* TaN [P-6m2], WC-type structure, in shear on (11-22) along [11-2-3], other stresses relaxed: r2SCAN shortest Ta-N distance (among the unstrained crystal's neighbours, at the highest stress) 2.15 Å, longest Ta-N distance (among the unstrained crystal's neighbours, at the highest stress) 2.40 Å